Computed values

Compound, Symmetry, Theory, Cell volume per atom [A^3/atom]
orthorhombic VW2Nb2Ta, Cmmm, r2SCAN, 16.4